First-principles data

1. Zr-Ir-Al compound Zr2IrAl3 (space group R-3m): r2SCAN average volume per atom 17 Å3/atom
2. scandium hafnium nitride (Sc3HfN4) (space group Cmmm), bromine interstitial (Br_i): r2SCAN (remark: with the framework broken) binding energy (BE) of one additional Br atom -9.06 eV
3. P2Te2O9 (space group Cc): G0W0@r2SCAN computed direct–fundamental quasiparticle gap difference (G₀W₀, electron–hole interaction neglected) 0.02 eV
4. lead zinc titanium oxide (Pb7ZnTi8O24) (space group Pm-3m), gap: HSE06, wavelength: 589, thickness: 500: an independent-particle absorption spectrum with spin-orbit coupling (r2SCAN, with HSE06's shift) computed absorption onset relative to the band gap with spin–orbit coupling 0.65 eV, refractive index n at 589 nm (with SOC) 2.83, SOC-included refractive-index anisotropy Δn at 589 nm 0.000
5. Ta4CN (space group P-3m1): r2SCAN magnetic moment 0.0 Bohr magnetons per atom
6. gadolinium scandium oxide (Gd3ScO) (space group Pm-3m): r2SCAN magnetic moment 0.0 Bohr magnetons per atom
7. Th2N2Te(0 0 1) surface (space group I4/mmm): r2SCAN+rVV10 IP 6.0 eV
8. Tl-Bi compound Tl7Bi (space group I4/mmm): r2SCAN+rVV10 average volume per atom 30 Å3/atom
9. strontium tin nitride (SrSnN2) (space group Pna2_1): HSE06 computed direct band gap 2.47 eV, computed electronic band gap E_g with SOC included 2.47 eV, calculated density 5.44 g/cm^3, decomposition energy ΔE_d (compound minus competing phases) 51 meV atom⁻¹
10. calcium iron chromium oxide (Ca4Fe3CrO10) (space group P2_1/c): r2SCAN+U Wulff shape elongation 1.143, degree of flatness of the equilibrium particle shape 1.02, percentage area of the main crystallographic form in the equilibrium habit 23 %, surface energy weighted by Wulff facet area fractions 1.35 J m⁻², formation energy of a 5 nm nanoparticle -2.408 eV per atom
11. 6H-Ba4Ta2O9(10-14) surface (space group P6_3/m): band alignment in G0W0 (on r2SCAN's bands) ionisation potential of the most stable crystal face from one-shot GW 6.87 eV, EA (G0W0, most stable surface) 0.67 eV
12. palladium bismuth sulfide (Pd3Bi2S2) (space group C2/m): r2SCAN+rVV10 Wulff shape elongation 1.19, degree of flatness of the equilibrium particle shape 1.37, percentage area of the main crystallographic form in the equilibrium habit 30 %, surface energy weighted by Wulff facet area fractions 0.705 J m⁻², formation energy of a 5 nm nanoparticle -0.266 eV per atom, sphericity of the equilibrium crystal shape 0.91